Computed values

- tin(IV) sulfide (SnS2) in R-3m, freestanding sheet, 2 layers: r²SCAN+rVV10 mean electron mass 0.37 electron masses